Computed values

Within r2SCAN+rVV10, orthorhombic Br2INa3 in Immm, No. 71 is found to have a nearest neighbours (Na–Br) of 2.93 Å and a nearest neighbours (Na–I) of 3.05 Å. Within r2SCAN+rVV10, monoclinic C10H6Cd2Cl4CuN4O4 in C2/c, No. 15 is found to have an electron density of states mass of 18 m_e, an effective density of conduction states at 300 K of 2e+21 per cm³, a distance to the next conduction band of its spin of 0.21 eV, a hole mass of 1.5 m_e, a hole density of states mass of 4.7 m_e and an effective density of valence states at 300 K of 2.6e+20 per cm³. Within r2SCAN+rVV10, C28H24N2O2S in C2 is found to have a formation energy of -0.06 eV per atom. Within r2SCAN+U, γ-trititanium pentoxide is found to have a gap slope with pressure of -19.1 meV/GPa, a calculated gap slope with log volume of 3.62 eV, a calculated least direct gap slope with log volume of 3.62 eV, a log moment slope with log volume of 0.05 and a hydrostatic bulk modulus of 190 GPa. tetragonal BiCsEu in P4/nmm, No. 129 was studied in r2SCAN+rVV10, where its quadrupole coupling size (Eu) equals 125 MHz, its highest NQR line (Eu) equals 37.4 MHz, its field gradient Vzz (Bi) equals 11.2 ×10²¹ V/m², its field gradient's asymmetry (Bi) equals 0.00, its quadrupole coupling size (Bi) equals 114 MHz and its highest NQR line (Bi) equals 19.1 MHz. tetragonal CoGdO4Sr in I4mm, No. 107 was studied in r2SCAN+U, where its electron mass (in the ab plane) equals 0.74 m_e. Within r2SCAN+rVV10, monoclinic Br2Cl3FRb6 in C2/m, No. 12 is found to have an electrons per atom (filled shells, F 2p) of 5.8 and a band centre from the valence band top (filled shells, F 2p) of -0.92 eV. Within DFT (r2SCAN), tetragonal CdHf in P4/nmm, No. 129 is found to have a mean Bader basin volume (Hf) of 19.7 Å³ and a mean Bader basin volume (Cd) of 22.6 Å³. Pa3Pu2O9 in I-4m2 was studied in r2SCAN+U, where its calculated band gap with spin-orbit coupling equals 0.00 eV. tetragonal Ag3F8Pa in I4/mmm, No. 139 was studied in hybrid DFT (HSE06), where its calculated band gap equals 4.10 eV. Within DFT (r2SCAN), trigonal Co3Ti2V in P-3m1, No. 164 is found to have a permittivity at 633 nm (ε1) of 15 and a permittivity at 633 nm (ε2) of 19. Within DFT (r2SCAN), monoclinic MgRhSi2Y in C2/m, No. 12 is found to have an elastic constant (C46) of -1.7 GPa. Within DFT (r2SCAN), Zn2TiF8 in C2/m is found to have an electron density of states mass of 6.5 m_e, an effective density of conduction states at 300 K of 4.2e+20 per cm³, a distance to the next conduction band of 0.12 eV, a hole mass of 3.5 m_e, a hole density of states mass of 13 m_e and an effective density of valence states at 300 K of 1.1e+21 per cm³. monoclinic AlCr2NaO8 in C2/m, No. 12 was studied in DFT (r2SCAN), where its hole mass (along b) equals 1.2 m_e, its hole mass (at 19° from [10−1]) equals 2.0 m_e and its hole mass (at 7° from [101]) equals 24 m_e. Within DFT (r2SCAN), monoclinic K3NpS6V2 in C2/m, No. 12 is found to have a resistivity times mean free path along worst axis of 398 ×10⁻¹⁶ Ω m² and a spin polarisation of current of 100 %. Within DFT (r2SCAN), monoclinic Ga2IrLa in P21/m, No. 11 is found to have a quadrupole coupling size (Ga) of 26.4 MHz and a highest NQR line (Ga) of 13.4 MHz.